Computed values

[GGA-PBEsol] Si4CGe3 (Amm2), ε_[100] = -1.5%, uniaxial: longest distance from Ge to its first shell of neighbours = 2.446 Å